At the EAM (force field) level, Ti2W2Cu [Cm] (+2% uniaxial strain along [010], other dimensions held) (remark: doubtful: it relaxed to a cell whose proportions differ from the given one's by over 8%) shows an energy relative to the unstrained cell of 5.504 meV/atom and a uniaxial stress, positive in tension of 5.512 GPa.
At the SCAN level, cubic Sr2NiWO6 [Fm-3m] shows a net moment of 0.2 μB per atom.